DFT results

- the gas-phase ligand exchange SiBr4 + AlCl3 → SiBr3Cl + AlBrCl2: r2SCAN-D4//ωB97X-D3(BJ) (remark: not checked against measurements) reaction enthalpy ΔH_r (298 K) -4.3 kJ mol⁻¹
- reaction CH3C(CH3)CHC(CH3)CH3* → Hdmpd* + H* on Ru(10-11), Hdmpd: 2,4-dimethyl-1,3-pentadiene: rev-vdW-DF2 (remark: this method missed its lab check) E_a from the adsorbed reactant 0.17 eV